DFT results

r2SCAN+rVV10 gives Tl4SrCl6 (space group R-3c) an E$_f$ of -1.63 eV/atom.
DFT-r2SCAN gives Hf$_4$Cu$_2$In$_5$ (space group P2/m) an E$_f$ of -0.23 eV/atom.
DFT-r2SCAN predicts that Rb$_2$LiVO$_4$ (space group Cmc2$_1$) has an E$_f$ of -2.44 eV/atom.
r2SCAN+rVV10 predicts that SnAs$_2$Po$_4$ (space group R$\bar{3}$m) has an E$_f$ of 0.03 eV/atom.
DFT-r2SCAN predicts that Mn2RhAu6 (space group C2/m) has an E$_f$ of -0.20 eV/atom.
DFT-r2SCAN predicts that MgIrGa$_4$ (space group C2/m) has an E$_f$ of -0.28 eV/atom.
DFT-r2SCAN predicts that MgGa$_2$ (space group P6/mmm) has an E$_f$ of -0.09 eV/atom. As measured, MgGa2 (phase not stated) has a formation enthalpy of -34.2 kJ/mol (referred to solid Mg and solid Ga).
DFT-r2SCAN gives Ca3Au2In (space group P4/mmm) an E$_f$ of -0.73 eV/atom.